Calculated properties

Crystal, Symmetry, Method, Remark, Result
Zr2GeSi2, C2/c, PET-OMat-S (machine-learned potential), -, lowest optical phonon at the zone centre (negative if imaginary) 100.4 cm⁻¹
La2AsTe, No. 166, SG4, -, energy of formation -1.63 eV/atom
Ga2LiNaTe4, No. 82, GGA-PBEsol, -, bulk modulus 26 GPa
CuH4WNS4, No. 82, rVV10, without LO-TO splitting, top optical phonon 3259 cm-1